We ran r2SCAN+rVV10 on Al0.75Sc0.25N in the wurtzite structure with 4.17% C and 4.17% O anion substitution (stress-free, one quasi-random Al36Sc12C2N44O2 cell) and found that its c-axis longitudinal speed of sound under open-circuit conditions is 9.23 km/s.
When wurtzite GaN with Zn on 18.8% of the cation sites and compensating vacancies on 6.25% of the N sites (stress-free, one quasi-random Ga39Zn9N45 cell) is calculated with r2SCAN+rVV10 (remark: not checked against measurements), the c-axis longitudinal speed of sound under open-circuit conditions is 7.42 km/s.